Within PBEsol, Co12NiPd3 in P-6m2 is found to have a magnetic moment of 1.34 μB/atom.

LaNi9In2 in P4/mbm was studied in optPBE-vdW, where its magnetic moment equals 0.09 μB/atom.

Within PBEsol, a (001) surface slab of Fe3Pt2 (about 9 Å thick ({100} on the underlying cubic axes), with Ru for the outermost Fe) is found to have a magnetic moment of 0.68 μB/atom.

CrPd4 in I4/m was studied in PBEsol (remark: not the ground state), where its magnetic moment equals 0.62 μB/atom.

Within BEEF-vdW, TiMnS4 in C2/m is found to have a magnetic moment of 0.50 μB/atom.

The (10-10) surface plane of KFeMo2O8 in P-3m1 (9.8 Å film) was studied in r2SCAN+rVV10, where its magnetic moment equals 0.42 μB/atom.

The (11-20) surface plane of BaFeO6I in P312 (7.9 Å film) was studied in PBEsol (remark: not the ground state; doubtful: the cells may be in different spin or electronic states, so their differences needn't come from the stated change), where its magnetic moment equals 0.33 μB/atom.

MgHoSn in I4/mmm was studied in r2SCAN, where its magnetic moment equals 1.32 μB/atom.